First-principles data

| Compound | Space group | experiment | Method | Heat of formation [eV per atom] |
|---|---|---|---|---|
| Y4P3 | #166 | - | rev-vdW-DF2 | -1.46 |
| ScCu3Se3 | #148 | - | DFT-r2SCAN | -0.78 |
| Zn2SrSb2 | #164 | - | DFT-PBEsol | -0.47 |
| ScSbSe3 | #160 | - | r2SCAN+rVV10 | -1.09 |
| C15 Al2Ca | - | formation enthalpy = -100 kJ/mol | DFT-r2SCAN | -0.36 |
| Zn2MgTe3 | #9 | - | DFT-r2SCAN | -0.72 |
| Ga2Mg2SrN4 | #83 | - | DFT-r2SCAN | -0.83 |
| CaFe2O4-type Dy2BaO4 | - | - | r2SCAN0 | -3.63 |
| Na3CdIn | P21/m | - | DFT-r2SCAN | -0.15 |
| rutile-type ZrO2 | - | ZrO2 (α, monoclinic, P21/c): formation enthalpy = -263.04 kcal/mol (single crystal, 298.15 K) | DFT-r2SCAN | -3.68 |
| orthorhombic ZnGeN2 | Pna21 | - | DFT-r2SCAN | -0.34 |
| Ta3TiB4 | #25 | - | DFT-r2SCAN | -0.91 |
| Ba3Y4O9 | R32 | - | DFT-r2SCAN | -3.46 |
| InHgCuTe3 | #20 | - | DFT-r2SCAN | -0.31 |
| Rb2AgCrCl6 | P-3m1 | - | DFT-r2SCAN | -1.67 |
| ZnBaO2 | #152 | - | DFT-HSE06 | -2.11 |
| KSrAg2Te4 | Cc | - | DFT-HSE06 | -0.83 |
| ordered Ga0.5Al0.5Te | #187 | - | r2SCAN+rVV10 | -0.43 |
| CdDy2Te4 | #227 | - | r2SCAN+rVV10 | -1.32 |
| BaVS3 | Cmc21 | - | DFT-r2SCAN | -1.66 |
| Nb7Ag3O19 | #176 | - | r2SCAN+rVV10 | -2.48 |
| PdCaF4 | #140 | - | r2SCAN+rVV10 | -2.85 |
| HfMgO3 | #161 | - | PBE0 | -3.29 |
| Rh4Zn3Sb | Im-3m | - | DFT-r2SCAN | -0.50 |
| Cu3Au-type InZr3 | - | - | r2SCAN+rVV10 | -0.31 |
| Ga2Zn2O5 | #63 | - | DFT-r2SCAN | -1.83 |
| calcite-type FeBO3 | R-3c | - | DFT-HSE06 | -2.12 |
| PbLi2GeS4 | #121 | - | r2SCAN+rVV10 | -0.96 |
| Ti5Bi4Sr2O18 | #41 | - | r2SCAN+rVV10 | -2.76 |
| hcp Fe | - | - | DFT-r2SCAN | 0.17 |
| beta-CrHgO4 | - | - | HSE06+D3 | -1.04 |
| AlNi4Y2Si3 | #115 | - | DFT-PBEsol | -0.87 |